Simulation summary

Formula	Space group	Case	Method	Remark	Result	measured
Ti6InGaSe	F-43m	-	MACE-MPA-0+D3(BJ) (machine-learned potential)	-	V/N 18 Å3/atom	-
gold tin antimonide (AuSnSb)	R3, No. 146	-	DFT-HSE06	doubtful: it includes the strain energy of another functional's geometry	formation energy from the elements 0.0 eV atom⁻¹	-
ordered Zr0.75Ti0.25S2	-	neutral S monovacancy (next to 1 Ti and 2 Zr) in a sheet, supercell size: 36 atoms	DFT-r2SCAN	-	thickness between the outermost atoms 3.078 Å; mean outward relaxation of the nearest neighbours around the defect 0.425 Å; largest displacement magnitude among host-lattice atoms 0.443 Å	-
Au2ZnAgPd4In4	Cm, No. 8	-	DFT-r2SCAN	-	formation energy from the elements -0.3 eV atom⁻¹	-
(110) intermetallic TaMn surface	Pm-3m, No. 221	d_slab = 6.4 Å	DFT-PBEsol	-	surface energy γ 3.2 J/m2	-
(101) intermetallic LuPb2 surface	I4/mmm, No. 139	d_slab = 14.5 Å	r2SCAN+rVV10+SOC	-	surface energy γ 0.8 J/m2	-
BaCu2Sb2Se6	P-1	(010) surface, 6.8 Å film	DFT-PBEsol	-	theoretical bandgap 0.6 eV	-
wurtzite AlN	P63mc	Ir substituting for Al, 1 in 24	DFT-r2SCAN	-	theoretical widest band gap in the vicinity of the Fermi level 1.233 eV; theoretical energy of the lowest unoccupied state relative to the highest occupied state 1.233 eV	undoped AlN (adamantine, P63mc): band gap = 6.2 eV (300 K)
intermetallic V4Fe4Ir5	I4/m, No. 87	-	DFT-r2SCAN	-	formation energy from the elements -0.1 eV atom⁻¹	-
Rb2PdH4	P42/mnm	-	DFT-PBEsol	-	incompressibility 15 GPa	-
Ta2Ni2GeSi	Pmc21	(010) surface, 21.2 Å film	MS-B86bl	-	D(E) averaged from about 0.2 eV below to about 0.2 eV above E_F 0.688 states/eV per atom	-
GeO2	Ima2, No. 46	neutral O monovacancy (site 2 of 3), supercell of 36 atoms, under germanium-rich conditions	r2SCAN+rVV10	-	formation energy 0.9 eV	-
(100) intermetallic Pt4Cu3Sn surface	I4/mmm, No. 139	d_slab = 8.0 Å	DFT-HSE06	doubtful: it includes the strain energy of another functional's geometry	surface energy γ 1.7 J/m2	-
ScNbC2	P63/mmc	-	vdW-DF3-opt2	doubtful: it includes the strain energy of another functional's geometry	formation energy from the elements -0.6 eV atom⁻¹	-
intermetallic NbIrNi4	F-43m, No. 216	neutral Ni antisite on the Ir site, supercell size: 24 atoms	DFT-r2SCAN	-	mean outward relaxation of the nearest neighbours around the defect -0.008 Å; largest displacement magnitude among host-lattice atoms 0.015 Å	-
Sc5Si2Te	Fmmm	Se substituting for Te, 1 in 4	DFT-r2SCAN	-	ΔE_sub -0.3 eV	-
Ba2SrWO6	C2/m	(010) surface, 12.0 Å film	DFT-PBEsol	-	valence band maximum below the vacuum level 5.0 eV	-
Ca2FeSbO6	P21/c	-	DFT-HSE06	not the ground state	theoretical widest band gap in the vicinity of the Fermi level 3.255 eV; theoretical energy of the lowest unoccupied state relative to the highest occupied state 3.255 eV; largest on-site spin moment 4.195 μ_B	-
Y2PdAg	P4/mmm	neutral Y vacancy, 32-atom cell	WC	-	D(E) averaged from about 0.4 eV below to about 0.4 eV above E_F 0.740 states/eV per atom	-
Ag2CdI4	I-42m	-	DFT-r2SCAN	-	V/N 39 Å3/atom	-
hafnium oxide (Hf4O)	-	(010)-oriented slab, thickness ≈ 14 Å, Ti substituted for the outermost Hf	DFT-PBEsol	-	mean nearest-neighbour (NN) spacing 2.189 Å; thickness between the outermost atoms 12.23 Å; nearest-neighbour separation between a substitutional atom and the host film 2.027 Å	-
(11-20) intermetallic Co3Ni surface	R-3m, No. 166	d_slab = 4.9 Å	HSE03	-	vacuum work function 4.3 eV	-
intermetallic CoNi3	R-3m, No. 166	-	EAM (force field)	-	polycrystalline longitudinal sound velocity 5.673 km s⁻¹; polycrystalline transverse sound velocity 2.992 km s⁻¹; Debye temperature Θ_D from the average sound velocity 448.4 K	-
ZrNb3CN3	P3m1	(11-20) surface, 4.6 Å film	MS-B86bl	-	D(E) averaged from about 0.2 eV below to about 0.2 eV above E_F 0.604 states/eV per atom	-